Simulation summary

V-Sn compound VSn₂ [P6₂22]; DFT-r2SCAN; E_form 0.2 eV per atom
Na2IrF6 [P-31m], at 10 GPa; rev-vdW-DF2; calculated band-gap energy 0.0 eV
ordered In₀.₅Al₀.₅Se [P4/mmm]; DFT-HSE06; calculated band-gap energy 0.0 eV
AlAs₂N₃Sb₄ [Cm]; DFT-PBEsol; E_form 0.1 eV per atom
Li-Ti-Pt-Ga compound LiTiPtGa [F4̄3m]; DFT-PBEsol; bulk elastic modulus 150 GPa
Ag5BiO5 [C2/m], +1.6% biaxial strain in the (001) plane; DFT-r2SCAN; calculated band-gap energy 0.0 eV
Ga₂S₂Te [I4₁md], uniaxial [100] strain of +0.5%; DFT-r2SCAN; calculated band-gap energy 2.5 eV
AgH2OCl [Pmma]; DFT-PBEsol; Debye temperature (elastic) 165.2 K